Crystal	Space group	System	Functional	Remark	Seebeck coefficient at 300 K and a carrier concentration of 1e+18 cm⁻³ [μV/K]	Seebeck coefficient at 300 K and a carrier concentration of 1e+19 cm⁻³ [μV/K]	Seebeck coefficient at 300 K and a carrier concentration of 1e+20 cm⁻³ [μV/K]	Seebeck coefficient at 300 K and a carrier concentration of 1e+21 cm⁻³ [μV/K]
HfSn2F8	C2/m	holes	r2SCAN+SOC	-	584	387	200	83
rock-salt RbI	Fm-3m	holes	HSE06+SOC	-	620	422	231	84
ordered Mg0.5Cd0.5Te	Cm, monoclinic	hole carriers	r2SCAN+SOC	-	508	313	139	39
BaGaH5	P21	electrons	r2SCAN+SOC	-	-518	-321	-140	-27
AsO2	Pnma, orthorhombic	negative charge carriers (e⁻)	HSE06+SOC	-	-580	-382	-193	-54
SnGe2F8	C2/m	electrons	HSE06+SOC	-	-640	-442	-244	-66
Na2PdC2	P-3m1, trigonal	hole carriers	r2SCAN+SOC	The undoped crystal's own electrons and holes change the coefficient by 10 μV/K or more up to 10¹⁹ per cm³ at 900 K, and the second set's often at heavier doping and lower temperature too. Those values hang on the gap, and on giving electrons and holes the same relaxation time. r2SCAN usually makes a gap too narrow. HSE06 gives these bands a gap of 1.49 eV	647	450	263	122
CaSn2O3	Pnma	holes	HSE06+SOC	-	608	410	217	64